With r²SCAN+rVV10 with HSE06 band edges, we obtain for ScPtSb (110) (F-43m) covered by bismuth stannate (110) (Fd-3m) a valence offset (film less substrate) of -3.24 eV. Calculations on PtSi on Si(001), with segregated Sr with r²SCAN with HSE06 band edges (remark: this method failed its lab check) yield an electron barrier of 0.46 eV and a hole barrier of 0.66 eV. Calculations on hafnium disilicide (010) (Cmcm) on top of hafnium oxide (010) (Pbca) with r²SCAN+rVV10 yield a shortest distance across of 2.03 Å and an interface dipole of 0.39 eV. With r²SCAN+rVV10, we obtain for aluminum fluoride (11-20) (R-3c) on top of nickel monoaluminide (110) (Pm-3m) (remark: this method missed its lab check) a static permittivity of the film along the normal of 4.78. Calculations on S_C at the Mo(110)/4H-SiC(0001) interface (areal density 1.22 × 10¹⁴ cm⁻²) with r²SCAN (remark: a lone dopant may differ; an idealized interface; this method failed its lab check on Si and Ge) yield a shift of the electron barrier (doped less clean) of -0.20 eV. Calculations on P63/mmc PtSn(10-10) on P-3m1 La2O3(0001) with r²SCAN+rVV10 with HSE06 band edges (remark: this method failed a lab check: a barrier's change between two metals on one substrate) yield an electron barrier of 2.37 eV and a hole barrier of 2.90 eV. With r²SCAN+rVV10 with HSE06 band edges, we obtain for Mo(110) on Y2SiO5(−111) (X2 oxyorthosilicate structure) an electron barrier of 2.41 eV. Calculations on a TaNi2/zinc oxide (10-10) Schottky contact with r²SCAN with HSE06 band edges (remark: this method failed its lab check) yield an electron barrier of -0.14 eV and a hole barrier of 2.64 eV. Calculations on a dicalcium nitride/6H-SiC (000-1) Schottky contact with r²SCAN with HSE06 band edges (remark: this method failed its lab check) yield an electron barrier of 2.68 eV and a hole barrier of 0.23 eV. With r²SCAN+rVV10, we obtain for silver hexafluorotantalate (001) (P4_2/mcm) on top of tantalum oxynitride (100) (P2_1/c) a work of separation of 1.28 J/m², a shortest distance across of 1.99 Å and an interface dipole of -0.81 eV. Calculations on boron arsenate (100) (I-4) on top of nickel fluoride (110) (P4_2/mnm) with r²SCAN+rVV10 yield a work of separation of 0.90 J/m², a shortest distance across of 1.45 Å and an interface dipole of 0.41 eV. With r²SCAN+rVV10, we obtain for tantalum diboride (10-11) (P6/mmm) on top of germanium telluride (11-20) (R3m) (remark: this method failed a lab check: work of separation) a work of separation of 1.21 J/m².